DFT results

- Ge3Te2Se in P-3m1, (10-13) surface: r2SCAN+rVV10 (remark: perhaps lowered by a distortion) surface formation energy 0.35 J/m2
- WSi (103) in P4/nmm, tetragonal: DFT (r2SCAN) surface formation energy 2.76 J/m2
- Mn4Fe2Ga3 (110) in I4/mmm, tetragonal: DFT (r2SCAN) surface formation energy 1.30 J/m2
- Ga2AlAsSe3 (10-1) in Cm, monoclinic: r2SCAN+rVV10 surface formation energy 0.67 J/m2
- Pt5SiSb (001) in P4/mmm, tetragonal: DFT (r2SCAN) surface formation energy 1.22 J/m2
- Na2AuBi2 in C2/m, (100) surface: DFT (r2SCAN) surface formation energy 0.31 J/m2
- BaIn6 (101) in P4/nbm, tetragonal: DFT (r2SCAN) surface formation energy 0.54 J/m2
- Zr3Cr2Ga6 (100) in Pmmn, orthorhombic: DFT (r2SCAN) surface formation energy 1.68 J/m2
- tetragonal Ba2YTaO6 (100): DFT (r2SCAN) surface formation energy 1.24 J/m2
- Li3TmNi8 (10-14) in R3m, rhombohedral, without spin polarization: DFT (r2SCAN) surface formation energy 1.81 J/m2
- LaAg2GaGe (001) in P4/nmm, tetragonal: DFT (r2SCAN) surface formation energy 1.10 J/m2
- Ca2In (210) in Pnma, orthorhombic: DFT (r2SCAN) surface formation energy 0.66 J/m2
- CuScS2 (10-13) in P3m1, trigonal: r2SCAN+rVV10 surface formation energy 0.78 J/m2
- Ag3PS4 (120) in Pmn21, orthorhombic: DFT (r2SCAN) surface formation energy 0.21 J/m2
- GaP (311): DFT (r2SCAN) (remark: may be polar) surface formation energy 1.14 J/m2; vs experiment: GaP (F-43m): surface energy = 2.6 J/m² (single crystal, (100) face, indentation bend fracture)
- MnFe2B4 (105) in Immm, orthorhombic: DFT-PBEsol surface formation energy 2.59 J/m2
- AgCuGa2Te2Se2 (20-1) in C2, monoclinic: r2SCAN+rVV10 surface formation energy 0.42 J/m2
- Hf3SnO8 in P2, (111) surface: DFT (r2SCAN) surface formation energy 1.46 J/m2
- MnGa4 in Im-3m, (321) surface: DFT (r2SCAN) surface formation energy 1.15 J/m2
- Mg2Si2AsP3 (11-1) in C2, monoclinic: DFT (r2SCAN) surface formation energy 0.86 J/m2
- MnGa6 (10-1) in P21/m, monoclinic: DFT (r2SCAN) surface formation energy 0.70 J/m2
- Ca2H3Cl in P-3m1, (10-11) surface: DFT (r2SCAN) (remark: may be polar) surface formation energy 0.76 J/m2
- Nb3Ge (100) in P42/n, tetragonal: DFT (r2SCAN) surface formation energy 2.30 J/m2
- BaCaTe4 in P4/nbm, (112) surface: r2SCAN+rVV10 surface formation energy 0.51 J/m2